DFT results

With PBE, we obtain for a neutral Si-on-Ge antisite (site 5 of 7) in Ge7Si in P3m1 (32-atom cell, Ge-rich) (remark: doubtful: the reference from which the result counts may be unsound) a defect formation enthalpy ΔH_f of -0.2 eV.

With MACE-MPA-0 (machine-learned potential), we obtain for the neutral point defect V_Se in Ge3SSeTe in P3m1 (24 atoms per supercell, pure elements as reference) a defect formation enthalpy ΔH_f of 1.6 eV.

With r2SCAN, we obtain for a neutral In-on-Ga antisite in In3GaPAs3 in Pmm2 (32-atom cell, from the pure elements) (remark: doubtful: it includes the strain energy of another functional's geometry) a defect formation enthalpy ΔH_f of 0.2 eV.

With PBEsol, we obtain for a neutral P vacancy in chalcopyrite ZnGeP2 in I-42d (32-atom cell, from the pure elements) a defect formation enthalpy ΔH_f of 2.1 eV.

Calculations on a neutral O vacancy (3-fold site) in ZrO2 in Pca21 (24-atom cell, O-rich) with r2SCAN yield a defect formation enthalpy ΔH_f of 6.6 eV.

Calculations on the neutral point defect V_P in zinc blende aluminum monophosphide in F-43m (Al-rich environment, 54 atoms per supercell) with r2SCAN yield a defect formation enthalpy ΔH_f of 3.3 eV.

With LDA, we obtain for the neutral point defect V_Al (next to 6 Al and 6 Nb) in AlCNbW in P-6m2 (32 atoms per supercell, pure elements as reference) (remark: doubtful: it includes the strain energy of another functional's geometry) a defect formation enthalpy ΔH_f of 3.2 eV.

With PBEsol, we obtain for the neutral point defect V_Pb (site 1 of 2) in C2PbSi in P3m1 (32 atoms per supercell, pure elements as reference) a defect formation enthalpy ΔH_f of -3.4 eV.

Calculations on a neutral Li interstitial in CuZnO2 in P3m1 (36-atom cell, from the pure elements) with PBEsol yield a defect formation enthalpy ΔH_f of -1.9 eV.

Calculations on the neutral point defect V_Si (site 2 of 2) in Na2Se5Si2 in Cmcm (36 atoms per supercell, pure elements as reference) with PBEsol yield a defect formation enthalpy ΔH_f of 3.6 eV.

Calculations on the neutral point defect V_Lu (site 2 of 2) in cubic lutetium sesquioxide (O-rich environment, 40 atoms per supercell) with r2SCAN yield a defect formation enthalpy ΔH_f of 4.5 eV.

With PBEsol, we obtain for the neutral point defect V_Li (next to 4 Ga and 4 Li) in GaLi2Rh in F-43m (32 atoms per supercell, pure elements as reference) a defect formation enthalpy ΔH_f of 1.1 eV.